{"formula": "inward migration of N at the NiAl(100) surface with Al termination", "case": "1.5 N atoms/nm², from the lowest-energy site within 2.15 Å below the surface to the lowest-energy site at a depth of 2.15–4.3 Å", "xc": "r2SCAN+rVV10 + harmonic transition-state theory on rescaled rev-vdW-DF2 geometries and vibrations", "remark": "not checked against measurements; run without spin, though it may be magnetic", "decimal logarithm of the rate constant k in reciprocal seconds at 200 °C": 1.9, "decimal logarithm of the rate constant k in reciprocal seconds at 300 °C": 3.9, "decimal logarithm of the rate constant k in reciprocal seconds at 400 °C": 5.2}
{"formula": "inward transport of hydrogen atoms at the (100)-oriented copper surface", "case": "at 15.4 H nm⁻² (9 in the cell), for the most weakly bound atom with the others left on the surface: lowest-energy site within 2.15 Å → lowest-energy site 2.15 to 4.3 Å deep, tunneling ignored", "xc": "r2SCAN+rVV10 + harmonic transition-state theory on rescaled rev-vdW-DF2 geometries and vibrations", "remark": "not checked against measurements; a host atom moved far off its site; metastable, as a structure with another adatom moved lies lower; the saddle leads to a state with another adatom moved", "decimal logarithm of the rate constant k in reciprocal seconds at 200 °C": 6.0, "decimal logarithm of the rate constant k in reciprocal seconds at 300 °C": 7.2, "decimal logarithm of the rate constant k in reciprocal seconds at 400 °C": 8.0}
{"formula": "outward C diffusion at stepped Ru(10-15)", "case": "carbon at 1.0 atoms per nm², moving from its lowest energy minimum at depths of 2.15 to 4.3 Å to its lowest at depths up to 2.15 Å", "xc": "RPBE + harmonic transition-state theory on rescaled rev-vdW-DF2 geometries and vibrations", "remark": "the same calculation in rev-vdW-DF2 missed its lab check", "decimal logarithm of the rate constant k in reciprocal seconds at 200 °C": -3.1, "decimal logarithm of the rate constant k in reciprocal seconds at 300 °C": -0.3, "decimal logarithm of the rate constant k in reciprocal seconds at 400 °C": 1.7}
{"formula": "hydrogenated amorphous silicon carbide (SiC:H) with 42% H (modelled as Si40C44H60)", "case": "reaction Si-Si + CH3OH → Si-OCH3 + H-Si of one molecule with one Si-Si bond, at one 2.38 Å bond picked as typical, with the attacked Si bonded to 3 C and 1 Si, and the leaving Si to 3 C and 1 Si at angles of 97°, 109° and 115° to the bond", "xc": "transition-state theory on r2SCAN+rVV10", "remark": "not checked against measurements; the glass is a bond-switching model; other bonds change too; may be several orders of magnitude too high; no tunnelling or back reaction", "common logarithm of the rate constant in s⁻¹ at T = 25 °C, given a molecule neighboring the bond": -41.3, "log₁₀ of the pseudo-first-order rate constant per bond in s⁻¹, in equilibrium with gas at 1 bar and 25 °C": -41.3}